Simulation summary

Compound  Space group  Method  Result
tetragonal Nb₄N₃  -  r²SCAN  cell volume per atom 11.9 Å³/atom
Na₂MnP₂  Ibam  r²SCAN  enthalpy of formation -0.47 eV atom⁻¹